Simulation summary

Mg2Y3Lu (P4/mmm)
functional: rMS-RPBEl
average DOS within approximately ±0.2 eV of the Fermi level: 1.310 states/eV per atom

tetragonal AlSeZr (P4/nmm)
functional: PBEsol
average DOS within approximately ±0.2 eV of the Fermi level: 0.492 states/eV per atom

trigonal AlAuCu (P3m1)
functional: r2SCAN+SOC
average DOS within approximately ±0.2 eV of the Fermi level: 0.240 states/eV per atom
⟨vF⟩: 10.52 10⁵ m/s

Sc2Au4Cu2B (I4/mmm)
functional: PBEsol
average DOS within approximately ±0.2 eV of the Fermi level: 0.462 states/eV per atom

WS (P-6m2)
functional: HSE12
average DOS within approximately ±0.2 eV of the Fermi level: 0.617 states/eV per atom
⟨vF⟩: 7.797 10⁵ m/s

rhombohedral Cl6PbRh (R-3m), at the lattice parameters of BaRhCl6
functional: PBEsol
average DOS within approximately ±0.2 eV of the Fermi level: 0.818 states/eV per atom
spin polarisation near the Fermi level: -34.06 %
maximum site-projected spin moment: 0.403 Bohr magnetons

HfTiMo2 (Fm-3m)
functional: SCAN
average DOS within approximately ±0.2 eV of the Fermi level: 1.474 states/eV per atom
⟨vF⟩: 4.541 10⁵ m/s

Y3CuAl3Ge2 (P-62m)
functional: PBEsol
average DOS within approximately ±0.2 eV of the Fermi level: 0.446 states/eV per atom
Voigt–Reuss–Hill shear modulus: 59.02 GPa
VRH Young's modulus: 145.3 GPa
C11: 146.0 GPa
C12: 58.23 GPa
C13: 58.74 GPa

tetragonal In2PbSn (I-4m2), uniaxial [010] strain of -2%
functional: r2SCAN
average DOS within approximately ±0.2 eV of the Fermi level: 0.512 states/eV per atom
strain energy: 0.787 meV per atom
tension-positive uniaxial stress: -0.504 GPa

Ag2Al (P-62m)
functional: r2SCAN
average DOS within approximately ±0.2 eV of the Fermi level: 0.252 states/eV per atom

orthorhombic TaZr2 (Cmmm)
functional: PBEsol
average DOS within approximately ±0.2 eV of the Fermi level: 1.723 states/eV per atom
intraband plasma frequency ωp (isotropic average): 5.954 eV
orientationally averaged ρλ figure of merit: 5.695 10⁻¹⁶ Ω m²

TiFeCoSi (F-43m)
functional: WC
average DOS within approximately ±0.2 eV of the Fermi level: 0.496 states/eV per atom
⟨vF⟩: 2.221 10⁵ m/s
spin polarisation near the Fermi level: 97.17 %
maximum site-projected spin moment: 0.588 Bohr magnetons

tetragonal AuCaSi3 (I4mm)
functional: rev-vdW-DF2
average DOS within approximately ±0.2 eV of the Fermi level: 0.269 states/eV per atom

rhombohedral Al3NiW2 (R-3m), uniaxially strained by -4.5% along [0001], zero transverse strain
functional: HSE06
average DOS within approximately ±0.2 eV of the Fermi level: 0.274 states/eV per atom
strain energy: 46.51 meV per atom
tension-positive uniaxial stress: -25.80 GPa

trigonal AgCu3Pt2 (P3m1)
functional: HSE06
average DOS within approximately ±0.2 eV of the Fermi level: 0.266 states/eV per atom

Ca2FeO3 (Immm), on the lattice of Sr2FeO3
functional: PBEsol
average DOS within approximately ±0.2 eV of the Fermi level: 0.520 states/eV per atom
spin polarisation near the Fermi level: -80.27 %